Simulation summary

Within PBEsol+DMFT, Rh4ZrMg3 in P4/mmm is found to have a calculated band gap of 0.0 eV.